## Ba2 Bi1 O6 Pt1 in Fm-3m, cubic
r2SCAN results
Pt spin moment magnitude (with SOC): 0.05 μB
total spin mag. moment incl. SO coupling: 0.14 μB per formula unit

## Br1 Eu1 I1 in Pnma, orthorhombic
r2SCAN+rVV10 results
Eu spin moment magnitude (with SOC): 6.89 μB
total spin mag. moment incl. SO coupling: 6.98 μB per formula unit

## PaIBr in C2/m
r2SCAN+rVV10 results
Pa spin moment magnitude (with SOC): 0.96 μB

## Np1 Pt3 Rb2 S6 in Fmmm, orthorhombic
r2SCAN+rVV10 results
Np spin moment magnitude (with SOC): 2.73 μB

## Ac2 Na3 Se6 U1 in C2/m, monoclinic
r2SCAN+rVV10 results
U spin moment magnitude (with SOC): 2.55 μB
total spin mag. moment incl. SO coupling: 2.89 μB per formula unit

## Ir1 La1 Na2 O6 in P2_1/c, monoclinic
r2SCAN results
Ir spin moment magnitude (with SOC): 0.64 μB

## Bi1 Cs1 I8 Mn2 in R-3, rhombohedral
r2SCAN+U+rVV10 results
Mn spin moment magnitude (with SOC): 4.46 μB

## Pu1 Rb1 Se4 in P4/nbm, tetragonal
r2SCAN+rVV10 results
Pu spin moment magnitude (with SOC): 4.64 μB

## HgNiGe2O6 in C2/c
r2SCAN+U results
Ni spin moment magnitude (with SOC): 1.72 μB

## Cs2 Li2 Pa1 S4 in C2/m, monoclinic
r2SCAN+rVV10 results
Pa spin moment magnitude (with SOC): 0.85 μB

## KNaPaI6 in P-31c
r2SCAN+rVV10 results
Pa spin moment magnitude (with SOC): 0.96 μB
total spin mag. moment incl. SO coupling: 0.94 μB per formula unit

## B4 Cu1 Li2 O10 Pb2 in C2/c, monoclinic
r2SCAN+U results
Cu spin moment magnitude (with SOC): 0.71 μB
total spin mag. moment incl. SO coupling: 1.00 μB per formula unit